dissociation of adsorbed Si₂H₆ into adsorbed SiH₃SiH₂ and adsorbed H on the Si-terminated (011) surface of IrSi (b < a < c setting) precovered with 7.6 Si per nm², 1.57 nm² cell | rev-vdW-DF2 | Si-H bond length in the transition state (breaking bond) 1.67 angstrom | magnitude of the imaginary vibrational wavenumber at the saddle point, slab kept rigid 106 cm⁻¹ | net Bader charge of the adsorbate at the transition state -0.23 e | zero-point vibrational energy correction to the forward reaction barrier -0.05 eV
elementary step Si₃H₈* → SiH₃SiHSiH₃* + H* on NiSi(111) (Ni/Si termination) precovered with 1.9 cyclopentadienyl (Cp) per nm², 1.54 nm² cell | rev-vdW-DF2 (remark: the saddle has no imaginary mode on a rigid slab; getting through the layer probably has a higher barrier) | Si-H bond length in the transition state (breaking bond) 1.84 angstrom | net Bader charge of the adsorbate at the transition state -0.41 e | zero-point vibrational energy correction to the forward reaction barrier -0.09 eV
dissociation of adsorbed SiHCl₃ into SiCl₃* and H* on Ni-terminated δ-Ni₂Si(100) (lattice parameters b < a < c) bearing 5.7 Cl atoms per nm², 1.05 nm² cell | rev-vdW-DF2 | Si-H bond length in the transition state (breaking bond) 2.30 angstrom | magnitude of the imaginary vibrational wavenumber at the saddle point, slab kept rigid 383 cm⁻¹ | net Bader charge of the adsorbate at the transition state -0.07 e | zero-point vibrational energy correction to the forward reaction barrier -0.03 eV
Si₃H₈* scission to SiH₃SiHSiH₃* + H* on Si-terminated RhSi (011) (MnP structure type, axis convention b < a < c) precovered by 10.1 F nm⁻², 1.58 nm² cell | rev-vdW-DF2 (remark: the layer has a lower arrangement that the search missed; the surface itself rearranges; counts from the reactant's rearranged layer; the top may be too high, as its layer is in a higher form than the reactant's; may include a further rebuilding of the surface; DFT didn't follow the whole path) | Si-H bond length in the transition state (breaking bond) 1.62 angstrom | magnitude of the imaginary vibrational wavenumber at the saddle point, slab kept rigid 38 cm⁻¹ | net Bader charge of the adsorbate at the transition state 0.39 e | zero-point vibrational energy correction to the forward reaction barrier -0.01 eV
SiH₃N(CH₃)₂* dissociation to SiH₂N(CH₃)₂* and H* on the Co/Si-terminated CoSi(100) surface at a preadsorbed Co coverage of 20.5 nm⁻², 1.17 nm² cell | rev-vdW-DF2 (remark: a reactant or product has no intact minimum) | Si-H bond length in the transition state (breaking bond) 1.97 angstrom | magnitude of the imaginary vibrational wavenumber at the saddle point, slab kept rigid 365 cm⁻¹ | net Bader charge of the adsorbate at the transition state 0.01 e